crystal; symmetry; case; functional; computed E_gap (HOMO-LUMO) [eV]
MgZn5S5Se; P3m1; P substituting for Se, 1 in 4; hybrid DFT (HSE06); 0.000
MnSb2O6; P-31m; Bi substituting for Sb, 25% Bi; r2SCAN+rVV10; 0.000